{"formula": "monoclinic Ru2 V3", "sg": "C2/c, no. 15", "case": "in the unit cell of V3Co2", "xc": "DFT (PBEsol)", "average DOS within approximately ±0.4 eV of the Fermi level [states/eV per atom]": 0.964}
{"formula": "G-phase MnAl12", "case": "biaxially strained by -1.5% in the (001) plane", "xc": "vdW-DF", "average DOS within approximately ±0.4 eV of the Fermi level [states/eV per atom]": 0.284}
{"formula": "tetragonal Ca1 In1 La1 Li1", "sg": "P42/mmc, no. 131", "xc": "DFT (PBEsol)", "average DOS within approximately ±0.4 eV of the Fermi level [states/eV per atom]": 0.791, "ΔE relative to the F-43m configuration [meV/atom]": 22.48}
{"formula": "Y3Rh2ZnAu2", "sg": "Ama2", "case": "+4.5% shear strain between [100] and [001]", "xc": "vdW-DF-C09", "average DOS within approximately ±0.4 eV of the Fermi level [states/eV per atom]": 0.594}
{"formula": "orthorhombic Al1 Au2 Cu1 Te4", "sg": "Aem2, no. 39", "case": "external pressure of 1.5 GPa", "xc": "DFT-LDA", "average DOS within approximately ±0.4 eV of the Fermi level [states/eV per atom]": 0.515}
{"formula": "orthorhombic B4 Fe1 Ni7", "sg": "Cmm2, no. 35", "case": "under +1.5% shear between [001] and [010]", "xc": "OFR2", "average DOS within approximately ±0.4 eV of the Fermi level [states/eV per atom]": 0.680, "spin polarisation near the Fermi level [%]": -12.90, "highest spin moment of any atom [Bohr magnetons]": 1.944}
{"formula": "tetragonal tantalum monoxide", "sg": "I-4m2, no. 119", "xc": "DFT (PBEsol)", "average DOS within approximately ±0.4 eV of the Fermi level [states/eV per atom]": 0.606}
{"formula": "trigonal ordered Hf0.25Zr0.75S0.25Te1.75", "sg": "P3m1, no. 156", "case": "biaxially strained by -1.6% in the (0001) plane", "xc": "optB88-vdW", "average DOS within approximately ±0.4 eV of the Fermi level [states/eV per atom]": 0.321}
{"formula": "Mn2Pd3Ag4Au2", "sg": "C2/m", "case": "spins alternating (001) planes", "xc": "r2SCAN meta-GGA", "average DOS within approximately ±0.4 eV of the Fermi level [states/eV per atom]": 0.351, "highest spin moment of any atom [Bohr magnetons]": 4.394, "ΔE vs. FM start [meV per Mn atom]": 16.19}
{"formula": "Sc4WMn5", "sg": "P4/mmm", "case": "no spin", "xc": "rVV10", "average DOS within approximately ±0.4 eV of the Fermi level [states/eV per atom]": 1.768}
{"formula": "La2CoPt3Ge4", "sg": "P-4m2", "case": "spins ferromagnetic", "xc": "v2-sregTM", "average DOS within approximately ±0.4 eV of the Fermi level [states/eV per atom]": 0.496, "spin polarisation near the Fermi level [%]": 2.79, "highest spin moment of any atom [Bohr magnetons]": 1.166}
{"formula": "Li3Au8", "sg": "C2/m", "xc": "DFT (PBEsol)", "average DOS within approximately ±0.4 eV of the Fermi level [states/eV per atom]": 0.258}
{"formula": "Co1 H2 O2", "case": "nanosheet, 120° spin configuration", "xc": "rev-vdW-DF2", "average DOS within approximately ±0.4 eV of the Fermi level [states/eV per atom]": 0.701, "highest spin moment of any atom [Bohr magnetons]": 2.484, "total energy relative to the calculation initialised with parallel magnetic moments [meV per Co atom]": 39.20}
{"formula": "tetragonal Au2 Pd9 W1", "sg": "I4/mmm, no. 139", "xc": "DFT (PBEsol)", "remark": "doubtful", "average DOS within approximately ±0.4 eV of the Fermi level [states/eV per atom]": 0.912}
{"formula": "monoclinic Co2 Lu2 Mg3 Y2", "sg": "C2/m, no. 12", "case": "C2/m atomic arrangement with 75% mixed pairs", "xc": "HISS", "average DOS within approximately ±0.4 eV of the Fermi level [states/eV per atom]": 0.553}
{"formula": "orthorhombic Ag5 Ni3 Pt1", "sg": "Imm2, no. 44", "case": "ferromagnetic", "xc": "vdW-DF-C09", "average DOS within approximately ±0.4 eV of the Fermi level [states/eV per atom]": 1.020, "spin polarisation near the Fermi level [%]": -31.63, "highest spin moment of any atom [Bohr magnetons]": 0.375}
{"formula": "LuCu2O4", "sg": "I41/a", "case": "+1% uniaxial strain along [001]", "xc": "DFT (PBEsol)", "average DOS within approximately ±0.4 eV of the Fermi level [states/eV per atom]": 0.405, "spin polarisation near the Fermi level [%]": 27.25, "highest spin moment of any atom [Bohr magnetons]": 0.223, "E_strain [meV/atom]": 0.982, "uniaxial stress (tension positive) [GPa]": 3.076}
{"formula": "monoclinic S1 Sc4 Zr1", "sg": "C2/c, no. 15", "case": "external pressure of 1 GPa", "xc": "DFT-LDA", "average DOS within approximately ±0.4 eV of the Fermi level [states/eV per atom]": 1.086}
{"formula": "tetragonal Hf1 Ir2 Sc1", "sg": "P4/mmm, no. 123", "xc": "HSE06 hybrid DFT", "average DOS within approximately ±0.4 eV of the Fermi level [states/eV per atom]": 0.579}
{"formula": "triclinic Hf1 Pd3 Se6 Te2", "sg": "P1, no. 1", "xc": "r²SCAN-L", "average DOS within approximately ±0.4 eV of the Fermi level [states/eV per atom]": 0.348}
{"formula": "tetragonal Ni3 Ru1 Y4", "sg": "P4/mmm, no. 123", "xc": "HSE06 hybrid DFT", "average DOS within approximately ±0.4 eV of the Fermi level [states/eV per atom]": 0.444}
{"formula": "In7Pb5", "sg": "Pmm2", "case": "+0.75% biaxial strain in the (001) plane", "xc": "r2SCAN meta-GGA", "average DOS within approximately ±0.4 eV of the Fermi level [states/eV per atom]": 0.452, "mean in-plane stress (negative in compression) [GPa]": 0.366}
{"formula": "rhombohedral Co9 Hf2 Nb1", "sg": "R-3m, no. 166", "xc": "r2SCAN meta-GGA", "average DOS within approximately ±0.4 eV of the Fermi level [states/eV per atom]": 1.311}
{"formula": "tetragonal ordered Zr0.5Ti3.5AuAg", "sg": "I4mm, no. 107", "case": "biaxially strained by +1.5% in the (001) plane", "xc": "r2SCAN meta-GGA", "average DOS within approximately ±0.4 eV of the Fermi level [states/eV per atom]": 0.665, "E_strain [meV/atom]": 2.108, "mean in-plane stress (negative in compression) [GPa]": 1.471}